{"formula": "a-Al₂O₃/a-In₃GaZn₂O₈ stack", "case": "Ga atom (bonded to 5 O at 1.84 to 2.11 Å; 3.0 Å from the defect's centre; at the interface) at an O vacancy with added N (charge +3; spin moment 2 μB; 1.1 Å into the amorphous In3GaZn2O8 from the interface) in a stack", "xc": "HSE06 hybrid DFT", "remark": "one small model of the interface; includes a wider rearrangement of the stack; atoms move off their sites", "ground-state intrinsic atomic orbital (IAO) charge on the gallium atom [e]": 1.10}